When Sc2Ru (space group No. 123) is calculated with rSCAN, the theoretical energy band gap is 0.00 eV.

We ran TASK on Pt2Ni (space group No. 139) and found that its theoretical energy band gap is 0.00 eV.

When CrFeIr2 (space group No. 10) ((2,2) superlattice) is calculated with PBEsol, the theoretical energy band gap is 0.00 eV.

Experiment gives TiRu (B2, Pm-3m) a band gap of 0 eV (a metal, no gap). We ran vdW-DF3-opt2 on TiRu (space group No. 129) and found that its theoretical energy band gap is 0.00 eV.

When GdYIn2Al4 (space group No. 123) ((1,1) superlattice) is calculated with LDA, the theoretical energy band gap is 0.00 eV.

When Zr4CoIr (space group No. 97) is calculated with vdW-DF2, the theoretical energy band gap is 0.00 eV.

We ran HSE06 on Na2SrSeS (space group No. 164) ((4,4) superlattice) and found that its theoretical energy band gap is 3.38 eV.

When PbS2 (space group I4/mcm) is calculated with revTPSS (remark: doubtful: the gap is so narrow that the bands may be crossed or inverted), the theoretical energy band gap is 0.06 eV.

When Mg3ZnS4 (space group P-43m) is calculated with vdW-DF2, the theoretical energy band gap is 2.68 eV.

When Cd4CoCu3 (space group No. 123) is calculated with HSE06, the theoretical energy band gap is 0.00 eV.

When MoAsP (space group No. 26) ((1,1) superlattice) is calculated with OFR2, the theoretical energy band gap is 0.00 eV.

When ZrGa2-type TiAl2 is calculated with HSE06, the theoretical energy band gap is 0.00 eV.